First-principles data

At the DFT-PBEsol level, Zr4NiBi2 (I4/mcm) shows a C33 of 175.4 GPa, a C44 of 36.21 GPa, an isotropic Poisson ratio (VRH) of 0.291, a longitudinal acoustic velocity (polycrystalline average) of 4.008 km/s, an aggregate shear-wave velocity VS of 2.177 km/s and a Debye temperature from elastic constants of 257.0 K.
At the DFT-PBEsol level, RbLiSnF6 (#149) shows a C33 of 36.50 GPa, a C44 of 12.68 GPa, an isotropic Poisson ratio (VRH) of 0.300, a longitudinal acoustic velocity (polycrystalline average) of 3.401 km/s, an aggregate shear-wave velocity VS of 1.819 km/s and a Debye temperature from elastic constants of 235.5 K.
At the DFT-PBEsol level, CaYSe2 (#123) shows a C33 of 173.3 GPa, a C44 of 29.11 GPa and an isotropic Poisson ratio (VRH) of 0.244.
According to DFT-PBEsol, Rh3Ga2S2 (#166) has a C33 of 202.6 GPa, a C44 of 54.97 GPa, a maximum phonon frequency at Γ (simulation cell) of 447.9 cm^-1, an isotropic Poisson ratio (VRH) of 0.291, a longitudinal acoustic velocity (polycrystalline average) of 5.243 km/s and an aggregate shear-wave velocity VS of 2.844 km/s.